First-principles data

## pristine ruthenium (0001) substrate, surface Ru atom (bonded to H and 9 Ru, and to Cl of the adsorbate; 0.1 Å above the adsorbate-free surface's top heavy atom) beside the adsorbed product of the step SiH2Cl* → SiH2* + Cl* (earlier: SiH2Cl2 dissociates at its bond to Cl), adsorption density 0.99 nm⁻²
r2SCAN ΔSCF on r2SCAN+rVV10 geometries results
remark: its lab check passed, but had no case like this; two H had left the Si atom beforehand, which the equation doesn't show; the product may have lower forms
binding energy of the Ru 3d5/2 photoemission line (zero at the Fermi level, calibrated using one measured line): 279.80 eV
Ru 3d5/2 binding energy shift relative to the substrate peak: -0.20 eV
initial-state contribution to the Ru 3d5/2 core-level shift relative to the substrate peak: -0.14 eV
final-state contribution to the Ru 3d5/2 core-level shift relative to the substrate peak: -0.06 eV

## clean (110)-oriented RuAl surface, surface Ru atom (bonded to H, 6 Al and 4 Ru, and to Si of the adsorbate; 0.1 Å above the adsorbate-free surface's top heavy atom; one of 2 alike) beside reacted trisilylamine (split into H4NSi3 (on Al and Ru) and 5 × H (on Ru)), adsorption density 1.00 nm⁻²
RPBE ΔSCF on r2SCAN+rVV10 geometries results
remark: its lab check passed, but had no case like this; its calibration, in a metal, may not carry over; other products may be lower
binding energy of the Ru 3d5/2 photoemission line (zero at the Fermi level, calibrated using one measured line): 278.94 eV

## amorphous Si3N4 with 4.3 NH2 and 4.3 NH per nm², Ru atom (bonded to 4 O, and to N of the surface) of intact adsorbed RuO4, coverage 0.86 per nm²
HSE06 ΔSCF on r2SCAN+rVV10 geometries results
remark: its lab check passed, but had no case like this; one small patch, and a learned potential made the glass; the surface is metastable, as it has a lower form; its calibration, in a metal, may not carry over; a bond of the surface opens; less sure, as electrons probably drifted into a level that the hole pulls down; functionals disagree widely; less sure for a transition metal in a compound
binding energy E$_b$ of the ruthenium 3d5/2 level with respect to the vacuum level of the surface without adsorbates (calibrated to one measured line): 288.94 eV

## pristine rhodium (111) substrate, Ru atom (bonded to 4 O, and to Rh of the surface) of intact adsorbed RuO4, adsorption density 1.01 nm⁻²
RPBE ΔSCF on r2SCAN+rVV10 geometries results
remark: its lab check passed, but had no case like this; partly dissociated, with a bond stretched by over 18%; its calibration, in a metal, may not carry over; at best metastable, as a reacted form is lower; less sure for a transition metal in a compound
binding energy of the Ru 3d5/2 photoemission line (zero at the Fermi level, calibrated using one measured line): 281.59 eV

## clean α-Al$_2$O$_3$(0001) slab, Ru atom (bonded to 10 C, and to Al of the surface) of intact adsorbed Ru(EtCp)2, adsorption density 0.73 nm⁻²
r2SCAN ΔSCF on r2SCAN+rVV10 geometries results
remark: its lab check passed, but had no case like this; its calibration, in a metal, may not carry over; less sure for a transition metal in a compound
binding energy E$_b$ of the ruthenium 3d5/2 level with respect to the vacuum level of the surface without adsorbates (calibrated to one measured line): 286.17 eV